compound	case	functional	remark	ionisation energy [eV]
Ba2TiSe4	(100) film, about 7 Å thick (on the ordered crystal's own axes)	hybrid DFT (HSE06)	doubtful: this k-mesh is coarse for a metal	4.47
Al2BAs3	thin (010)-oriented layer, ca. 11 Å thick, in the ordered crystal's own setting, outermost As sites occupied by P	PBEsol+D3	-	4.70